Calculated properties

| compound | theory | remark | result |
|---|---|---|---|
| reaction Ru(cyclo[C(CHCH3)CHCHCHCH])(EtCp)* → Ru(EtCp)* + cyclo[C(CHCH3)CHCHCHCH]* on Ru(0001) | harmonic transition-state theory on RPBE//rev-vdW-DF2 | - | log10(k1/s⁻¹), forward step, T = 200 °C 11.3; log10(k1/s⁻¹), forward step, T = 300 °C 11.6; log10(k1/s⁻¹), forward step, T = 400 °C 11.9; base-10 logarithm of the per-site reverse rate constant in s⁻¹ at 300 °C and unit coverages 1.1 |
| SiCl2CH3(a) → CH3(a) + SiCl2(a) on the molybdenum (110) surface | harmonic transition-state theory on r2SCAN+rVV10//rev-vdW-DF2 | the same calculation in rev-vdW-DF2 missed its lab check on barriers; the barrier may be far too high, as the path may not begin at the reactant's lowest pose; further bonds break past the saddle | log10(k1/s⁻¹), forward step, T = 200 °C -16.2; log10(k1/s⁻¹), forward step, T = 300 °C -11.2; log10(k1/s⁻¹), forward step, T = 400 °C -7.6; base-10 logarithm of the per-site reverse rate constant in s⁻¹ at 300 °C and unit coverages -11.4 |
| *CH2CNCH + *O → *CH2CNC + *OH on Ir(111) | harmonic transition-state theory on r2SCAN+rVV10//rev-vdW-DF2 | the same calculation in rev-vdW-DF2 missed its lab check on barriers | 200 °C forward rate constant per site at unit coverages, log10(k/s⁻¹) -0.2; 300 °C forward rate constant per site at unit coverages, log10(k/s⁻¹) 2.1; 400 °C forward rate constant per site at unit coverages, log10(k/s⁻¹) 3.8; base-10 logarithm of the per-site reverse rate constant in s⁻¹ at 300 °C and unit coverages 4.1 |
| the reaction Al(CH3)3* + RhF6* → Al(CH3)3F* + RhF5* on Rh(111) | harmonic transition-state theory on rev-vdW-DF2 | this method missed its lab check on barriers; a lower minimum lies just before the saddle; only an estimate, as no saddle converged; further bonds break past the saddle | 200 °C forward rate constant per site at unit coverages, log10(k/s⁻¹) 13.0; 300 °C forward rate constant per site at unit coverages, log10(k/s⁻¹) 13.1; 400 °C forward rate constant per site at unit coverages, log10(k/s⁻¹) 13.1 |